r²SCAN+U run on Cr(SO4)F (P-1) finished: volume = 11.7 Å³ per atom
r²SCAN+rVV10 run on Ba₂Ni₂Ge (R-3m) finished: reflectance (450 nm) = 45 %, reflectance (550 nm) = 44 %, reflectance (633 nm) = 45 %, reflectance (650 nm) = 47 %
r2SCAN run on La₆CO₂N₃ (C2/m) finished: elastic constant (C11) = 210 GPa, elastic constant (C12) = 78.7 GPa, elastic constant (C13) = 80.8 GPa, elastic constant (C22) = 212 GPa, elastic constant (C23) = 81.3 GPa, elastic constant (C33) = 215 GPa
HSE06 run on BeS (P-3m1) finished: calculated least direct gap = 5.74 eV, calculated band gap with spin-orbit coupling = 4.53 eV [expt.: BeS (F-43m): band gap = 5.5 eV]